Simulation summary

amorphous In-Ga-Zn oxide (In:Ga:Zn = 2:1:1), O atom (bonded to 1 In and 2 Ga; 2.93 Å from the defect) at an O vacancy (charge +2; the missing O was bonded to 2 In and 2 Zn; nearest metals Zn at 2.2 Å, Zn at 2.4 Å, In at 2.5 Å, In at 2.7 Å and Ga at 2.9 Å) | HSE06 on r²SCAN geometries (remark: such values missed their lab check; a learned potential made the glass; includes a lasting rearrangement of the glass; the sign means little, as η is near 1) | ¹⁷O quadrupolar coupling constant C_Q: 4.92 MHz
gas-phase reaction SbH2(OiPr) → SbH2(OH) + propene | PBE0-D3(BJ) (remark: not checked against measurements) | ΔH_298K for the reaction: 73.2 kJ/mol | reaction entropy at 298 K and 1 bar: 169 J/(mol K)